Simulation summary

[optB88-vdW] F5KNaNbO (P4/nmm), neutral Na vacancy (V(Na)), periodic cell with 36 atoms: total spin magnetic moment of the cell = 1 μB, largest on-site spin moment = 0.241 μB
[PBEsol+DMFT] Ni2Pt (I41/amd), (0 0 1) slab, 5.5 Å thick: largest lasting magnetic moment of any d shell in the paramagnetic regime = 0.635 μB, highest instantaneous on-site magnetic moment of the d electrons = 1.070 μB, quasiparticle mass enhancement 1/Z = 2.599
[BEEF-vdW] Mg5Pd4Ni (P4/mmm), (101) surface, 11.8 Å film (remark: doubtful): DOS near EF (about ±0.2 eV) = 0.426 states/eV per atom
[DFT (PBEsol)] Cd3MgO4 (Pmmm): atomic volume = 12.3 Å³/atom
[r2SCAN meta-GGA] CuHfPd2 (P4/mmm), (1 1 0) slab, 4.7 Å thick: γ_surf = 1.49 J m⁻²
[MS-PBEl] Cu2Pt (I41/amd) (remark: doubtful: it includes the strain energy of another functional's geometry): ΔHf = -0.14 eV/atom
[DFT-LDA] Rh5Cu (P4/mmm), (110) surface, 5.7 Å film: DOS near EF (about ±0.2 eV) = 1.800 states/eV per atom
[DFT (PBEsol)] LaPSc (I4/mmm), (1 0 0) slab, 4.2 Å thick: DOS near EF (about ±0.2 eV) = 1.445 states/eV per atom
[SevenNet-l3i5+D3(BJ) (machine-learned potential)] BaP2O4H4 (Ccce), neutral Cu interstitial, 44-atom cell, from the pure elements (remark: doubtful): defect formation energy = 1.73 eV
[MACE-MPA-0 (machine-learned potential)] C5MoSi3W (Cm): ΔHf = 0.19 eV/atom
[GFN1-xTB (tight binding)] MoSe16Ti11 (Pm): DOS near EF (about ±0.4 eV) = 2.612 states/eV per atom
[HSE06 hybrid DFT] In4As3Sb (I-42m): calculated width of the largest electronic gap close to EF = 0.236 eV, calculated HOMO-LUMO gap = 0.236 eV